Computed values

[r2SCAN on HSE06 geometries] α-Al2O3 (R-3c), P on Al's site, charge +1, spin 1/2, about C3 symmetry, nucleus: P with 3 O at 1.64 Å, part of the defect and with the most spin (remark: this charge is never the stable one; the isotropic part lacks core polarization): ³¹P Fermi contact hyperfine constant = 5936 MHz, ³¹P dipolar HFC A_dip (A∥ = A_iso + 2A_dip) = 141 MHz
[DD-PBE0 on HSE06 geometries] alpha-quartz SiO₂ (#154), substitutional arsenic on the silicon site paired with substitutional phosphorus on the silicon site, charge -1, spin 1/2, about C1 symmetry, nucleus: P with 4 O at 1.45 to 1.57 Å, part of the defect, 3.87 Å from the atom with the most spin (remark: this charge is never the stable one; the isotropic part lacks core polarization): ³¹P Fermi contact hyperfine constant = 18.4 MHz, ³¹P dipolar HFC A_dip (A∥ = A_iso + 2A_dip) = 2.04 MHz